Simulation summary

Calculations on the reaction Zr* + 4 F* + 4 CH4(g) → Zr(CH3)4(g) + 4 HF(g) at the added Zr atom (originally bonded to 6 F) on β-ZrF₄(100) + 1 ZrF₄ unit (lateral cell area of 1.54 nm²) with HSE06-D3(BJ)//r2SCAN+rVV10 (remark: r2SCAN+rVV10 missed its lab check on which materials etch) yield an overall ΔE per removed atom of 11.15 eV.
Calculations on the reaction Ga* + 3 F* + 2 Sn(acac)2(g) → GaF(acac)2(g) + 2 SnF(acac)(g) at the added Ga atom (originally bonded to 6 F) on GaF₃(011̄2) + 1 GaF₃ unit (lateral cell area of 2.01 nm²) with ωB97M-V//r2SCAN+rVV10 (remark: r2SCAN+rVV10 missed its lab check on which materials etch) yield an overall ΔE per removed atom of 1.33 eV.
Calculations on the reaction Li* + F* + H(Me2amd)(g) → Li vacancy + Li(Me2amd)(g) + HF(g) (Me2amd = N,N'-dimethylacetamidinate) at a top Li atom (originally bonded to 5 F) on LiF(100) (1.18 nm² cell) with ωB97M-V//r2SCAN+rVV10 (remark: r2SCAN+rVV10 missed its lab check on which materials etch) yield an overall ΔE per removed atom of 4.53 eV.
Calculations on the etch reaction HfF4(s) + CH3OH(g) → HfF3(OCH3)(g) + HF(g) of HfF₄ (bulk) in C2/c with HSE06-D3(BJ)//r2SCAN+rVV10 (remark: only r2SCAN+rVV10 has a lab check's verdict) yield an overall ΔE per removed atom of 2.70 eV.
With rev-vdW-DF2//r2SCAN+rVV10, we obtain for the reaction Zn* + 2 F* + 2 PEt3(g) → Zn vacancy + ZnF2(PEt3)2(g) at a top Zn atom (originally bonded to 4 F and 1 O) on fluorinated wurtzite ZnO(101̄0) with 11.9 F/nm² (lateral cell area of 1.34 nm²) (remark: not checked against measurements; the surface is metastable, as it has a lower form) an overall ΔE per removed atom of 0.20 eV.
With RPBE//r2SCAN+rVV10, we obtain for the etch reaction MgCl2(s) + N2H4(g) → MgCl2(N2H4)(g) of MgCl₂ (bulk) in R-3m (remark: only r2SCAN+rVV10 has a lab check's verdict) an overall ΔE per removed atom of 0.46 eV.
Calculations on the etch reaction AlF3(s) + H(Me2amd)(g) → AlF2(Me2amd)(g) + HF(g) (Me2amd = N,N'-dimethylacetamidinate) of AlF₃ (bulk) in R-3c with HSE06-D3(BJ)//r2SCAN+rVV10 (remark: only r2SCAN+rVV10 has a lab check's verdict) yield an overall ΔE per removed atom of 2.66 eV.
With r2SCAN+rVV10, we obtain for the etch reaction 1/2 Al2O3(s) + 3 HCl(g) + CO(g) → AlCl3(CO)(g) + 1.5 H2O(g) of Al₂O₃ (bulk) in R-3c an overall ΔE per removed atom of 0.92 eV.